formula	space group	case	theory	calculated E$_g$ (direct) [eV]
cesium thallium fluoride Cs$_3$TlF$_4$	R3m	+1% biaxial strain parallel to (0001)	RS-DDH	7.547